180° ferroelectric domain wall parallel to (100) in the polar orthorhombic (Pca2_1) phase of HfO2, with the tetragonal pattern kept and the polar layers in register | r2SCAN+rVV10 (remark: not checked against measurements) | γ_DW: 275.9 mJ/m² | areal energy barrier for the whole domain wall to move by one step, oxygen not leaving its cation tetrahedron: 112.8 mJ/m² | zero-barrier field for whole-wall motion (T = 0 K, oxygen remaining in its tetrahedral cation cage): 14 MV/cm | polarization discontinuity across the wall, O retained in its cation tetrahedron: 108.0 μC cm⁻² | domain-wall expansion (wall-normal): 2 pm